{"formula": "perovskite polymorph of KTaO3", "case": "(111) film at 0% biaxial strain, space group Pm-3m", "xc": "GGA-PBEsol", "remark": "not checked against measurements", "lowest Γ-point optical phonon frequency (20-atom cell, no LO-TO splitting) [cm^-1]": 56, "highest Γ-point optical phonon frequency (20-atom cell, without LO-TO splitting) [cm^-1]": 921}